DFT results

Ba2HgAs2 (#36) (-0.8% biaxial strain in the (001) plane) was studied in PBEsol, where its energy difference ΔE with respect to the unstrained lattice equals 0.965 meV/atom and its average in-plane stress (tensile positive) equals -0.579 GPa.

Within SevenNet-0 (machine-learned potential), In3S4 (#227) (-2% biaxial strain in the (001) plane) is found to have an energy difference ΔE with respect to the unstrained lattice of 1.420 meV/atom and an average in-plane stress (tensile positive) of -0.492 GPa.

PbTaNbV2O11 (R3m) (+1% biaxial strain in the (0001) plane) was studied in PET-MAD-S 1.6 (machine-learned potential), where its energy difference ΔE with respect to the unstrained lattice equals 1.660 meV/atom and its average in-plane stress (tensile positive) equals 1.788 GPa.

Within r2SCAN, In3Ga4Sb4As3 (#160) (+2.4% biaxial strain in the (0001) plane) is found to have an energy difference ΔE with respect to the unstrained lattice of 11.00 meV/atom and an average in-plane stress (tensile positive) of 2.483 GPa.

Within r2SCAN, MnCu3Zn4 (#123) (+1.5% biaxial strain in the (100) plane, other dimensions held) (remark: doubtful) is found to have an energy difference ΔE with respect to the unstrained lattice of 4.414 meV/atom and an average in-plane stress (tensile positive) of 3.700 GPa.

ordered Si0.5Ge0.125Sn0.375 (#156) (-1.6% biaxial strain in the (0001) plane) was studied in GFN1-xTB (tight binding), where its energy difference ΔE with respect to the unstrained lattice equals 4.734 meV/atom and its average in-plane stress (tensile positive) equals -1.771 GPa.

scheelite-type SmAsO4 (+0.8% biaxial strain in the (001) plane) was studied in PET-OMat-S (machine-learned potential), where its energy difference ΔE with respect to the unstrained lattice equals 1.303 meV/atom and its average in-plane stress (tensile positive) equals 2.030 GPa.

Within MACE-MPA-0 (machine-learned potential), Ca2Pd2Zn (Immm) (+1.8% shear strain between [010] and [100]) is found to have an energy difference ΔE with respect to the unstrained lattice of 0.746 meV/atom and a τ_shear of 0.609 GPa.

Within PET-OMat-S (machine-learned potential), NiAl4 (#87) (+2.4% biaxial strain in the (001) plane, other dimensions held) is found to have an energy difference ΔE with respect to the unstrained lattice of 10.99 meV/atom and an average in-plane stress (tensile positive) of 4.926 GPa.

Within SevenNet-l3i5 (machine-learned potential), TiW2Mn (P4/nmm) (+2.4% biaxial strain in the (001) plane, other dimensions held) is found to have an energy difference ΔE with respect to the unstrained lattice of 23.48 meV/atom and an average in-plane stress (tensile positive) of 10.04 GPa.

A sheet of TiSSe (+4% uniaxial strain in its plane, at right angles to a shortest lattice vector, other dimensions held) was studied in PBEsol (remark: doubtful), where its energy difference ΔE with respect to the unstrained lattice equals 10.89 meV/atom.

Within MACE-MPA-0 (machine-learned potential), Sc5PSe4 (#87) (-0.8% uniaxial strain along [100]) is found to have an energy difference ΔE with respect to the unstrained lattice of 0.513 meV/atom and a uniaxial tensile stress (negative in compression) of -1.025 GPa.

GeSb2Te4 (#160) (-1.2% uniaxial strain along [11-20]) was studied in rev-vdW-DF2, where its energy difference ΔE with respect to the unstrained lattice equals 0.782 meV/atom and its uniaxial tensile stress (negative in compression) equals -0.659 GPa.

Ga3NAs2 (#119) (+0.8% biaxial strain in the (001) plane) was studied in r2SCAN, where its energy difference ΔE with respect to the unstrained lattice equals 1.161 meV/atom and its average in-plane stress (tensile positive) equals 1.248 GPa.

In4ZrTe4 (P-1) (+2% uniaxial strain along [001]) was studied in PBEsol, where its energy difference ΔE with respect to the unstrained lattice equals 1.602 meV/atom and its uniaxial tensile stress (negative in compression) equals 0.818 GPa.

La2CdPtO6 (R-3) (-2.4% uniaxial strain along [1-100]) was studied in PBEsol, where its energy difference ΔE with respect to the unstrained lattice equals 1.658 meV/atom and its uniaxial tensile stress (negative in compression) equals -0.401 GPa.